Simulation summary

formula; symmetry; system; theory; limited electron m*_DOS (HSE06) [m_e]
Ca2 Hf1 S4; Cmmm; carriers: electrons; derived from a calculation of masses (PBEsol's bands fitted to HSE06's, without spin-orbit coupling); 0.73